First-principles data

SiO2 (amorphous, F coverage 4.1 nm⁻²), etch step (*O)3SiF + H2O(g) → (*O)2SiF(OH) + *OH (H2O breaking the Si-O back bond), central Si with r(Si–F) = 1.56 Å and r(Si–O) = 1.61, 1.62, 1.64 Å before reaction, scissile bond 1.62 Å, A_cell = 1.45 nm² by transition-state theory on r2SCAN+rVV10 (remark: this method missed its lab check on barriers; one patch of a glass that a learned potential made; one site of one small amorphous model; the surface is metastable, as it has a lower form) -> log₁₀ of the barrier-crossing rate (s⁻¹ per free site) from the gas phase at 25 °C and 1 Torr -13.6, log₁₀ of the barrier-crossing rate (s⁻¹ per free site) from the gas phase at 250 °C and 1 Torr -7.0, log₁₀ of the barrier-crossing rate (s⁻¹ per free site) from the gas phase at 600 °C and 1 Torr -3.3, log10(k/s⁻¹) for barrier crossing from the adsorbed state at 25 °C -8.6, log10(k/s⁻¹) for barrier crossing from the adsorbed state at 250 °C -0.1, log10(k/s⁻¹) for barrier crossing from the adsorbed state at 600 °C 4.3
m-ZrO2, vanadium substituting for Zr, total magnetic moment 1 μB for q = +2 and 0 μB for q = +1 by DFT-r2SCAN (remark: the same atoms are lower as another defect; one charge would lose its carrier to a band; the host also self-traps holes; such energies were too low in their lab check) -> vertical hole photoionization energy of the defect in charge state +2 0.85 eV
Al-Zr compound Al3Zr (space group Pm-3m), N_i-V_Zr complex by DFT-PBEsol (remark: not checked against measurements) -> E_f − E_f,min for N sites, Al-rich limit bounded by zero native defect formation energy 0.00 eV, E_f − E_f,min for N sites, Zr-rich limit bounded by zero native defect formation energy 1.05 eV, ΔE_f relative to the most stable N site (midpoint chemical potentials) 0.37 eV
ferroelectric LiNbO3, Ar_i center, each chemical potential set to the energy per atom of the pure element by DFT-HSE06 (remark: a lower state may be missing; the guest may have taken a host atom's site; not checked against measurements) -> defect formation energy E^f for a mid-gap Fermi level 4.80 eV, lowest-formation-energy charge state at midgap 0.00 e, E_f(q = +4, E_F = E_VBM) -2.21 eV, E_f(q = +2, E_F = E_VBM) 0.83 eV, E_f(q = 0, E_F = E_VBM) 4.80 eV
isolated slab of 6 cation layers cleaved from bulk brookite TiO2 parallel to (010), indices for (a, b, c) = (9.2, 5.4, 5.1) Å, 5 H2O(ads) per 47 Å² on each side by one-shot HSE06 on r2SCAN+rVV10 orbitals and geometries (remark: not checked against measurements; these methods wrongly put other TiO2 phases below rutile) -> energy above the bulk rutile polymorph (P42/mnm) plus free H2O at 0 K -138.7 meV per cation, bulk transformation energy from rutile (P42/mnm) to the polymorph from which the slab was cut -42.7 meV per cation
C on O's site with added H near the interface of amorphous SiO2 on amorphous InGaZnO4 (model 2), 3.7 Å into the amorphous InGaZnO4 from interface 1 by DFT-r2SCAN (remark: one site in one model; includes a wider rearrangement of the stack; an unsure charge correction; the passivant doesn't stay bonded at the defect; its depth differs with its charge; not checked against measurements) -> hydrogen binding energy with respect to interstitial H 5.0 Å into amorphous InGaZnO4 (positive = bound), Fermi level at the valence-band maximum of amorphous InGaZnO4 -0.51 eV, hydrogen binding energy with respect to interstitial H 5.0 Å into amorphous InGaZnO4 (positive = bound), Fermi level in the middle of the amorphous InGaZnO4 band gap -0.51 eV, H binding energy relative to interstitial H 5.0 Å into a-InGaZnO4, positive if bound, E_F at the CBM of a-InGaZnO4 -0.51 eV
4H-SiC, B_C-Be_Si complex, 4H polytype, charge -2, spin 1/2, on the hexagonal site of Si and the quasi-cubic site of C, about Cs symmetry, nucleus: Si with 3 C at 1.89 to 1.91 Å and 1 B at 1.91 Å, 1.91 Å from the atom with the most spin, mean of 2 alike by r2SCAN on HSE06 geometries -> atomic spin population (Voronoi partitioning) 0.016 electrons
zirconium silicide ZrSi2 (space group Cmcm), vacancy-mediated migration of La, Si-site substitution with a V_Si partner, c < a < b setting by optB86b-vdW on r2SCAN geometries (remark: not checked against measurements) -> impurity–vacancy binding energy (positive if attractive) 2.56 eV
reaction Rh(cod)(Cp)* → Rh(cod)* + (Cp)* on Rh(111) precovered with 1.3 (Cp) per nm², 1.57 nm² cell, cod: 1,5-cyclooctadiene by RPBE//rev-vdW-DF2 (remark: the path may rise further; only an estimate, as no saddle converged; the reactant is unbound in this method, so this means little) -> activation barrier relative to the adsorbed reactant 0.50 eV
HfH2F2 + H2 → HfH3F + HF (gas-phase protonolysis) by PW6B95-D3(BJ)//ωB97X-D3(BJ) (remark: the same calculation in ωB97M-V missed its lab check on transition metals' reaction enthalpies) -> enthalpy change from reactants to products at 298 K 233.0 kJ mol⁻¹
β-Si3N4(0001) surface with 6.0 NH2/nm² and 6.0 NH/nm², reaction N-SiH2Cl* + N → N-SiHCl* + NH (hydrogen abstraction by a radical; following N-H* + SiH2Cl2 → N-SiH2Cl* + HCl; the grafted Si is bonded to one NH of the surface), computational cell spanning 1.50 nm^2 by r2SCAN+rVV10 -> TS bond length of the new N-H bond 1.31 Å, TS bond length of the scissile Si-H bond 1.74 Å, lower limit of the transition-state imaginary vibrational frequency 1269 cm^-1
wurtzite GaN, F_N-Ge_Ga complex, lowest formation energy configuration for each q by DFT-r2SCAN (remark: not checked against measurements) -> defect relaxation volume in charge state +1 at E_F = E_VBM 6.1 Å^3, relaxation volume at charge +1, Fermi level at the bottom of the conduction band 11.8 Å^3, dE_f/dε_∥ ((001) biaxial strain, tension positive, charge state +1, E_F = E_VBM) -169 meV/%, strain sensitivity of the defect formation energy under [100] uniaxial tensile stress, signed minimum over orientations (q = +1, Fermi level at VBM) -78 meV/%, strain coefficient of the formation energy (tension positive) for uniaxial loading along [100] with free lateral relaxation, most positive over orientations, charge +1, Fermi level at E_V -16 meV/%